With r2SCAN, we obtain for Ag solutes at the symmetric Σ3 (111)[1-10] tilt boundary in bcc Mo (substituting for Mo, 5.82 solute atoms per nm²) a nearest-neighbour Ag–Mo spacing (minimum) of 2.90 Å, a Bader charge of the Ag solute of -0.58 e and a grain boundary expansion relative to the clean boundary, measured along the boundary normal of 0.08 Å.